First-principles data

formula; space group; case; functional; remark; electron affinity [eV]
WSSe; Cm; nanosheet, 1 layer thick; PBE+D3(BJ); doubtful; 3.67